S-doped Rh(100) (one substitutional dopant, site 3.7 Å below the surface) was studied in rev-vdW-DF2, where its S height above the topmost atoms of the clean surface equals -3.64 angstrom, its S displacement from the ideal lattice site equals 0.53 angstrom, its S–Rh NN distance equals 2.34 angstrom, its q_Bader(S) equals -0.27 e and its max. host atom displacement equals 0.07 angstrom. atomic S on the Ir(111) surface (1.7 S atoms/nm², most stable site) was studied in rev-vdW-DF2, where its S height above the topmost atoms of the clean surface equals 1.71 angstrom, its S–Ir NN distance equals 2.31 angstrom and its q_Bader(S) equals -0.16 e. atomic sulfur adsorbed on the Co–Si-terminated (100) surface of CoSi (most favorable site, 1.3 S atoms nm⁻²) was studied in rev-vdW-DF2, where its S height above the topmost atoms of the clean surface equals 1.38 angstrom, its S–Si NN distance equals 2.15 angstrom, its S–Co NN distance equals 2.18 angstrom and its q_Bader(S) equals -0.81 e. S-doped Pd(111) (one substitutional dopant, site 4.5 Å below the surface) was studied in rev-vdW-DF2, where its S height above the topmost atoms of the clean surface equals -4.00 angstrom, its S displacement from the ideal lattice site equals 0.70 angstrom, its S–Pd NN distance equals 2.32 angstrom, its q_Bader(S) equals -0.12 e and its max. host atom displacement equals 0.12 angstrom. Within rev-vdW-DF2, substitutional S at the Ni site 4.0 Å below the Ni/Si-terminated NiSi(111) surface (b < a < c setting) is found to have a S height above the topmost atoms of the clean surface of -3.70 angstrom, a S displacement from the ideal lattice site of 0.70 angstrom, a S–Ni NN distance of 2.22 angstrom, a S–Si NN distance of 2.23 angstrom, a q_Bader(S) of -1.31 e and a max. host atom displacement of 0.40 angstrom. subsurface S interstitial at the Al-terminated θ-CuAl₂(001) surface (S areal density 1.4 nm⁻², energetically preferred site between 2.15 and 5 Å deep) was studied in rev-vdW-DF2, where its S height above the topmost atoms of the clean surface equals -3.44 angstrom, its S–Al NN distance equals 2.27 angstrom and its q_Bader(S) equals -1.78 e.